Crystal, Space group, System, Theory, Largest host-atom relaxation distance [Å]
SrSnP, "P4/nmm, #129", "neutral missing P atom, 24 atoms per supercell", DFT-PBEsol, 0.257
TiTaRu2, "Fm-3m, #225", "neutral H interstitial, 32 atoms per supercell", DFT-PBE, 0.273
Sn2Si4C5Ge, "P3m1, #156", "neutral missing Si atom (site 1 of 4), 36 atoms per supercell", DFT-PBE, 0.390
RbLaAu4O8, "I-4, #82", "neutral Au self-interstitial, 28 atoms per supercell", DFT-PBEsol, 0.835
TlVC2, "R3m, #160", "neutral Tl self-interstitial, 28 atoms per supercell", DFT-PBE, 1.813
ordered W0.75Mo0.25B2, "P3m1, #156", "neutral N interstitial, 48 atoms per supercell", DFT-PBE, 0.353
ordered Sn0.5Ge0.25Si0.25, "P3m1, #156", "neutral O interstitial, 32 atoms per supercell", DFT-r2SCAN, 0.559
YCuAs2, "P4/nmm, #129", "neutral As self-interstitial, 32 atoms per supercell", DFT-r2SCAN, 1.174